DFT results

* LaMnAs, (100)-cut slab, thickness: approx. 8 Å, indexing: ordered cell, substitution: Y for outermost La: r²SCAN average DOS within approximately ±0.2 eV of the Fermi level 0.856 states/eV per atom, spin polarization around the Fermi energy -30.07 %, largest local spin magnetic moment μ_spin 2.595 μ_B